Calculated properties

Formula  Space group  Method  Surface energy σ [J/m2]
ScPt₇ (331)  Fm3̄m  r2SCAN  1.93